DFT results

[py-sc-fermi, on r²SCAN's energies with HSE06's band edges] post-perovskite MgGeO₃: log₁₀(ne/cm⁻³) at 300 K = 11.7, depth of EF below the CBM at 300 K = 0.41 eV, log₁₀ of the number of donor atoms incorporated in the lattice per cubic centimeter = 20.7
[py-sc-fermi, on r²SCAN's energies with HSE06's band edges] GeO [P2₁2₁2₁, No. 19]: log₁₀(ne/cm⁻³) at 300 K = 11.0, depth of EF below the CBM at 300 K = 0.48 eV, log₁₀ of the number of donor atoms incorporated in the lattice per cubic centimeter = 19.1
[py-sc-fermi, on r²SCAN's energies with HSE06's band edges] MgZnSnO₄ [Imma, No. 74]: log₁₀(ne/cm⁻³) at 300 K = 16.0, depth of EF below the CBM at 300 K = 0.16 eV
[py-sc-fermi, on r²SCAN's energies with HSE06's band edges] Sr₃WO₆ [R3̄, No. 148]: log₁₀(ne/cm⁻³) at 300 K = 6.5, depth of EF below the CBM at 300 K = 0.81 eV, log₁₀ of the number of donor atoms incorporated in the lattice per cubic centimeter = 20.2
[py-sc-fermi, on r²SCAN's energies with HSE06's band edges] Li₂ZnGeO₄ [Pc, No. 7] (remark: or less, for the dopant alone): log₁₀(ne/cm⁻³) at 300 K = 0.00
[py-sc-fermi, on r²SCAN's energies with HSE06's band edges] columbite-type ZnV₂O₆: log₁₀(ne/cm⁻³) at 300 K = 2.7, depth of EF below the CBM at 300 K = 1.06 eV